Calculated properties

Within AM05, a neutral germanium monovacancy (V(Ge)) (site 1 of 2) in 4H-CGe (32-atom cell, C-rich) (remark: doubtful: it includes the strain energy of another functional's geometry) is found to have a defect formation energy of 7.31 eV.